First-principles data

compound, space group, case, method, "near-Fermi-level density of states (DOS, window half-width ≈ 0.2 eV) [states/eV per atom]"
V3B3C (001) surface, No. 63, film 5.9 angstroms in thickness, HSEsol, 0.286
HfTi2N2 (010) surface, No. 71, film 4.1 angstroms in thickness, r²SCAN+SOC, 0.735